Computed values

- cesium rubidium yttrium iodide CsRb2YI6 [#146], neutral rubidium vacancy (site 1 of 2), 30-atom cell, chemical potentials of the pure elements: DFT (LDA) (remark: doubtful: it includes the strain energy of another functional's geometry) formation energy 4.20 eV
- La2IrAu3Ga4 intermetallic [#115], neutral gold antisite on the gallium site (site 2 of 3), 30-atom cell, chemical potentials of the pure elements: r²SCAN+rVV10 formation energy 0.65 eV
- sodium strontium ruthenium oxide NaSrRu2O6 [#26], neutral strontium vacancy, 40-atom cell, chemical potentials of the pure elements: DFT (r2SCAN) formation energy 7.73 eV
- ZnTe (zinc telluride) [#164], neutral tellurium vacancy, in the zinc-rich limit, using a cell of 36 atoms: PBEsol+D3(BJ) (remark: doubtful: it includes the strain energy of another functional's geometry) formation energy 2.88 eV
- anti-B-sesquioxide-type Mg3N2 [C2/m], neutral Mg vacancy (site 4 of 5), 45-atom cell, Mg-rich: r²SCAN+D3(BJ) (remark: doubtful: it includes the strain energy of another functional's geometry) formation energy 5.13 eV
- hafnium zirconium vanadium nitride Hf3Zr2VN6 [#99], neutral nitrogen vacancy (site 4 of 6), 48-atom cell, chemical potentials of the pure elements: r²SCAN+rVV10 (remark: not the ground state; doubtful: it includes the strain energy of another functional's geometry) formation energy 4.11 eV
- CsNaPb2Br6 [R3], neutral Br vacancy (site 2 of 2), 30-atom cell, from the pure elements: DFT (r2SCAN) formation energy 3.12 eV
- Ca2Pt3CuAl4 intermetallic [#115], neutral calcium antisite on the platinum site (4-fold site), 30-atom cell, chemical potentials of the pure elements: r²SCAN+SOC (remark: doubtful: it includes the strain energy of another functional's geometry) formation energy 3.72 eV
- InGa5P3As3 [#25], neutral oxygen in an interstitial position, 24-atom cell, chemical potentials of the pure elements: DFT (LDA) (remark: doubtful: it includes the strain energy of another functional's geometry) formation energy -2.00 eV
- Ge3P4 [#215], neutral germanium antisite on the phosphorus site, in the germanium-rich limit, using a cell of 28 atoms: hybrid DFT (HSE06) (remark: doubtful: it includes the strain energy of another functional's geometry) formation energy 1.05 eV
- Pd2CuSn intermetallic [#123], neutral palladium vacancy (next to 4 Cu, 4 Pd and 4 Sn), 32-atom cell, chemical potentials of the pure elements: rev-vdW-DF2 (remark: doubtful: it includes the strain energy of another functional's geometry) formation energy 0.97 eV
- HfNiP [Pnma], neutral Ni-on-P antisite, 24-atom cell, from the pure elements: r²SCAN+rVV10 formation energy 1.94 eV
- La5Pd2Au [I4/mcm], neutral Pd vacancy, 32-atom cell, from the pure elements: r²SCAN+SOC (remark: doubtful: it includes the strain energy of another functional's geometry) formation energy 2.21 eV
- NbW3S7Se [#156], neutral tungsten vacancy (site 1 of 3), 36-atom cell, chemical potentials of the pure elements: PET-MAD-S 1.6 (machine-learned potential) (remark: doubtful: it includes the strain energy of another functional's geometry) formation energy 4.69 eV
- strontium lead sulfide SrPb3S4 [#65], neutral lead vacancy (site 1 of 2), 32-atom cell, chemical potentials of the pure elements: MACE-MPA-0 (machine-learned potential) formation energy 1.83 eV
- BaAuIn3 [I4mm], neutral Au-on-In antisite (5-fold site), 25-atom cell, from the pure elements: hybrid DFT (HSE06) (remark: doubtful: it includes the strain energy of another functional's geometry) formation energy -0.06 eV
- TaVSi2As2 [#99], neutral silicon vacancy, 24-atom cell, chemical potentials of the pure elements: MACE-MPA-0 (machine-learned potential) formation energy 2.03 eV
- Ca5P3H [#193], neutral argon in an interstitial position, 36-atom cell, chemical potentials of the pure elements: SOGGA (remark: doubtful: it includes the strain energy of another functional's geometry) formation energy 3.29 eV
- magnesium zinc aluminum germanide Mg3ZnAl3Ge2 [#157], neutral zinc antisite on the aluminum site, 27-atom cell, chemical potentials of the pure elements: hybrid DFT (HSE06) (remark: doubtful: it includes the strain energy of another functional's geometry) formation energy -0.10 eV
- potassium iron molybdenum oxide KFeMo2O8 [#164], neutral potassium self-interstitial, 36-atom cell, chemical potentials of the pure elements: hybrid DFT (HSE06) (remark: doubtful: it includes the strain energy of another functional's geometry) formation energy -1.67 eV
- ordered In0.5Al0.5Sb [#115], neutral indium vacancy, 32-atom cell, chemical potentials of the pure elements: SOGGA11 (remark: doubtful) formation energy 1.36 eV
- IrNiCu2Al4 intermetallic [#35], neutral iridium antisite on the copper site, 32-atom cell, chemical potentials of the pure elements: r²SCAN+rVV10 formation energy -1.42 eV
- tantalum tungsten nitride TaWN [#157], neutral nitrogen vacancy (site 2 of 2), 27-atom cell, chemical potentials of the pure elements: DFT (r2SCAN) formation energy 2.11 eV
- Al4B3P3As4 [#160], neutral phosphorus antisite on the arsenic site (site 4 of 4), 56-atom cell, chemical potentials of the pure elements: hybrid DFT (HSE06) (remark: doubtful: it includes the strain energy of another functional's geometry) formation energy -0.60 eV